Calculated properties

crystal & case & functional & remark & harmonic wavenumber of the highest localised defect vibration (host immobilised) [cm-1] & mean Bader charge on those oxygen atoms [e] \\
\hline
water impurity in amorphous InGaZnO$_{4}$ (one extra H2O, in molecular form or as two OH groups) & charge 0, as two hydroxyls, with O bonded to In at 2.15 Å, In at 2.25 Å, Ga at 2.27 Å, and O bonded to Zn at 2.05 Å, Zn at 2.12 Å, In at 2.38 Å & r²SCAN & a learned potential made the glass & 3599 & -1.29 \\